DFT results

1. clean (110) surface of tungsten, N atom (bonded to 2 C and Si) of intact adsorbed SiH3(NiPr2), at a coverage of 0.88/nm²: RPBE ΔSCF on r2SCAN+rVV10 geometries (remark: not checked against measurements; partly dissociated, with a bond stretched by over 18%; at best metastable, as a reacted form is lower) N 1s CLS (reference: N bonded to 2 C and Si in SiH3(NiPr2) gas, WF of the adsorbate-free surface added) -0.85 eV
2. bare Cu2O (111) substrate, N atom (in C8H21N2Si; bonded to H, C and Si; donating an H bond to O) of reacted SiH2(NHtBu)2 (split into C8H21N2Si (on Cu and O) and OH (with O from the slab, with no bond to the surface)), at a coverage of 0.81/nm²: r2SCAN ΔSCF on r2SCAN+rVV10 geometries (remark: not checked against measurements; another termination may be more stable; the surface is metastable, as it has a lower form; includes a rearrangement of the slab; other products may be lower) core-level N 1s binding-energy shift (relative to N bonded to H, C and Si in gaseous SiH2(NHtBu)2) 0.01 eV, initial-state part of the N 1s shift (relative to N bonded to H, C and Si in gaseous SiH2(NHtBu)2) 1.52 eV, final-state (screening) part of the N 1s shift (relative to N bonded to H, C and Si in gaseous SiH2(NHtBu)2) -1.51 eV
3. siloxane-bridged α-quartz SiO2(0001), bare, N atom (in C9H24HfN3; bonded to 2 C and Hf; one of 3 alike) of the adsorbed product of the step Hf(NEtMe)4 → Hf(NEtMe)3* + NEtMe*, at a coverage of 0.70/nm²: PBEsol ΔSCF on r2SCAN+rVV10 geometries (remark: not checked against measurements; the product may have lower forms) N 1s BE shift with respect to N attached to 2 C and one Hf in gas-phase tetrakis(ethylmethylamino)hafnium 0.21 eV
4. β-Si3N4(0001) (6.0 NH2/nm², 6.0 NH/nm²), N atom (in a molecule with no bond to the surface; bonded to 2 C and Ta; one of 3 alike) of intact adsorbed Ta(NtBu)(NEt2)3, at a coverage of 0.67/nm²: r2SCAN ΔSCF on r2SCAN+rVV10 geometries (remark: not checked against measurements) core-level N 1s binding-energy shift relative to N bonded to 2 C and Ta in gaseous Ta(NtBu)(NEt2)3 -0.77 eV, initial-state part of the N 1s shift (relative to N bonded to 2 C and Ta in gaseous Ta(NtBu)(NEt2)3) -0.01 eV, final-state (screening) part of the N 1s shift (relative to N bonded to 2 C and Ta in gaseous Ta(NtBu)(NEt2)3) -0.76 eV
5. amorphous Al2O3 with 7.2 OH groups/nm², N atom (bonded to 2 C and Mo) of intact adsorbed Mo(NtBu)2(NMe2)2, at a coverage of 0.45/nm²: PBEsol ΔSCF on r2SCAN+rVV10 geometries (remark: not checked against measurements; one small patch, and a learned potential made the glass; the surface is metastable, as it has a lower form; at best metastable, as a reacted form is lower; a bond of the surface opens) N 1s binding energy shift with respect to N bonded to 2 C and Mo in vapour-phase Mo(NtBu)2(NMe2)2 0.53 eV
6. bare AlN (10-10) substrate, N atom (in C2H6N; bonded to 2 C, and to 2 Al of the surface) of reacted Ta(NMe2)5 (split into C8H24N4Ta (on Al and N) and C2H6N (on Al)), at a coverage of 0.59/nm²: HSE06 ΔSCF on r2SCAN+rVV10 geometries (remark: not checked against measurements; other products may be lower) shift of the N 1s binding energy relative to N bonded to 2 C and Ta in gaseous Ta(NMe2)5, mean over 5 alike atoms 0.12 eV
7. coherently strained Al0.25Ga0.75N on GaN(0001), N atom (bonded to 1 Al at 1.90 Å and 3 Ga at 1.95 to 1.96 Å; 3.2 Å from the defect's centre; 1.0 Å into the Al0.25Ga0.75N from the interface at the Ga face (0001) of GaN) at an N vacancy (charge 0; spin moment 1 μB; 1.0 Å into the Al0.25Ga0.75N from the interface at the Ga face (0001) of GaN) in a stack: PBEsol ΔSCF on HSE06 geometries (remark: atoms' shifts narrowly missed their lab check; one small model of the interface; the alloy is an ordered stand-in; the mean of any spin-split line) XPS binding-energy shift of N 1s from the same atom's defect-free value -0.15 eV
8. Si3N4/Si(001), N atom (bonded to 3 Si at 1.75 to 1.78 Å; 2.4 Å from the defect's centre; 1.7 Å into the amorphous Si3N4 from the interface) at an N vacancy (charge +1; 1.6 Å into the amorphous Si3N4 from the interface) in a stack: PBEsol ΔSCF on HSE06 geometries (remark: atoms' shifts narrowly missed their lab check; one small model of the interface) XPS binding-energy shift of N 1s from the same atom's defect-free value 0.40 eV, initial-state term of ΔE_B(N 1s) relative to the same atom in the defect-free model 0.58 eV, final-state component of the N 1s CLS vs. the same atom in the defect-free cell -0.18 eV
9. clean Si-Co-Si trilayer-terminated CoSi2(111), N atom (bonded to 2 C and Ta; N-C 1.45 to 1.46 Å, N-Ta 1.98 Å) of intact adsorbed Ta(NMe2)5, at a coverage of 0.91/nm²: RPBE ΔSCF on r2SCAN+rVV10 geometries (remark: not checked against measurements; at best metastable, as a reacted form is lower; the hole is probably overscreened in this small cell; a charge-transfer final state, so the main line may lie higher) core-level N 1s binding-energy shift (relative to N bonded to 2 C and Ta in gaseous Ta(NMe2)5, a mean over 5 such atoms, after adding the adsorbate-free surface's work function) 1.45 eV
10. 2×1-reconstructed Si(100) slab with both atoms of every dimer singly H-terminated, N atom (in C8H18N2Ni; bonded to 2 C and Ni; one of 2 alike) of the adsorbed product of the step Si-H* + Ni(iPr-amd)2 → Si-Ni(iPr-amd)* + HiPr-amd (iPr-amd = N,N'-diisopropylacetamidinato), at a coverage of 0.85/nm²: PBEsol ΔSCF on r2SCAN+rVV10 geometries (remark: not checked against measurements; the product may have lower forms) N 1s chemical shift referenced to the nitrogen atom bonded to 3 H in the free NH3 molecule -2.93 eV
11. GaN, Sc_Ga–Sn_Ga center, charge +1, atom: N with 2 Ga at 1.95 to 1.96 Å, 1 Sn at 2.03 Å and 1 Sc at 2.10 Å, 2.0 Å from the defect: r2SCAN ΔSCF (remark: such values missed their lab check) change in nitrogen 1s binding energy from its perfect-crystal value 0.44 eV, initial-state term of ΔE_B(N 1s) (defective minus perfect crystal) 0.46 eV, ΔE_B(N 1s) due to final-state effects (vs. the pristine host) -0.02 eV
12. clean (110) surface of molybdenum, N atom (bonded to 2 C and Si, and to Mo of the surface) of intact adsorbed SiH2(NMe2)2, at a coverage of 0.89/nm²: r2SCAN ΔSCF on r2SCAN+rVV10 geometries (remark: not checked against measurements) core-level N 1s binding-energy shift (relative to N bonded to 2 C and Si in gaseous SiH2(NMe2)2, after adding the adsorbate-free surface's work function) -0.49 eV, initial-state part of the N 1s shift (relative to N bonded to 2 C and Si in gaseous SiH2(NMe2)2, after adding the adsorbate-free surface's work function) 2.10 eV, final-state (screening) part of the N 1s shift (relative to N bonded to 2 C and Si in gaseous SiH2(NMe2)2, after adding the adsorbate-free surface's work function) -2.59 eV